First-principles data

r2SCAN predicts that AgGaTe2 in I-42d (+0.5% uniaxial strain along [110]) has an electron effective mass m* of 0.08 m_e.